Simulation summary

one W atom on free-standing single-layer h-BN with a tetravacancy (one N and its three neighbours) having 6 H-terminated rim atoms, one H each, activated state for permeation through the membrane by r²SCAN+rVV10 → sheet distortion energy (E<sub>dist</sub>) 1.85 eV
monoclinic zirconium(IV) oxide, Os substitutional on Zr (Os<sub>Zr</sub>), μ<sub>tot</sub>(q = -2) = 0 μB, μ<sub>tot</sub>(q = -3) = 1 μB, q = -2 in a metastable atomic configuration by HISS (remark: a lower electronic state was found; one charge is never the lowest (negative U); the host also self-traps holes; such values missed their lab check) → vertical transition energy for radiative hole capture, initial charge state -3 3.40 eV
aqueous [Zn(HO2)2(H2O)3], trigonal bipyramidal, singlet, ligand bound by 2 O, protonated at O ×2; ligand, in any protonation state: peroxide by B3LYP-D4/C-PCM with no outer waters → length of the O–H bond to the most positive H atom 0.972 Å, zero-point vibrational energy 279.9 kJ/mol, CN(Zn) 5
interstitial H in amorphous Ga-Zn oxide (Ga:Zn = 1:5), mean over sites by DD-PBE0 (remark: a learned potential made the glass; not checked against measurements) → charge transition level ε(+1/-1) below the CBM with the -1 state restricted to the hydride -0.07 eV
clean (110) facet of Mo, reaction Mo(CO)6 → Mo(CO)5* + CO* at a full inhibitor layer of HCOOH (bound by HCOOH → CHO2* + ½ H2; 7.2 per nm²), less one molecule per cell,, 10 Pa gas pressure, 1.54 nm² cell by transition-state theory on rev-vdW-DF2//r²SCAN+rVV10 (remark: not checked against measurements; from a constrained structure, not a true saddle; the inhibitors move aside, over an unknown barrier; the top may be a constrained point on the way into the layer; with estimated vibrations) → log10 of the surface reaction rate constant relative to the adsorbed state, k in s⁻¹, T = 250 °C -6.0
(100)-oriented HfF<sub>4</sub> surface, reaction Hf(OCH3)2* + F* + CH3OH(g) → Hf(OCH3)3* + HF(g) at a top Hf atom (originally bonded to 6 F), 1.52 nm² supercell by HSE06-D3(BJ)//r²SCAN+rVV10 (remark: not checked against measurements; a state may be metastable) → ligand-uptake reaction energy 0.43 eV
reaction GeH<sub>2</sub>Cl(g) + e⁻ → GeH<sub>2</sub>(g) + Cl⁻(g) by r²SCAN-D4//ωB97X-D3(BJ) (remark: not checked against measurements) → 0 K thermochemical limit for the reaction -0.30 eV
alpha-quartz silicon(IV) oxide in P3<sub>2</sub>21, no. 154, P substitutional on Si (P<sub>Si</sub>), charge state +1 by r²SCAN (remark: such values missed their lab check) → O 1s ΔBE (initial state, defective minus perfect crystal, 4-atom average at 1.5 Å from the defect center) 2.43 eV, O 1s ΔBE (initial state, defective minus perfect crystal, 4-atom average at 3.5 Å from the defect center) 0.97 eV, O 1s ΔBE (initial state, defective minus perfect crystal, 2-atom average at 3.6 Å from the defect center) 0.70 eV, O 1s initial-state CLS (binding-energy scale, perfect-crystal reference) of one atom at a distance of 3.8 Å from the defect centre 0.93 eV
C15 LaIr<sub>2</sub>, at the r2SCAN equilibrium geometry by HSE06 → average carrier speed at the Fermi level 5.21 ×10⁵ m/s
gaseous IrCl2Br2⁺, singlet, cation of: dibromodichloroiridium by PBE0-D3(BJ)//ωB97X-D3(BJ) → singlet–triplet electronic energy gap (E<sub>T</sub> − E<sub>S</sub>) 0.36 eV
gas-phase ion-pair formation e⁻ + SeH(OMe) → SeH⁻ + OCH3⁺ (rearranged) + e⁻ by B2GP-PLYP-D3(BJ)//ωB97X-D3(BJ) (remark: not checked against measurements) → 0 K thermochemical limit for the reaction 7.22 eV
Os in P63/mmc, free-standing 0.43 nm thick (0001) film, 2 atomic layers by RPBE on rescaled r²SCAN geometries (remark: not checked against measurements) → excess energy with respect to bulk at 0 K 1.075 eV atom⁻¹, excess energy per unit nominal surface area at 0 K 2.60 J m⁻²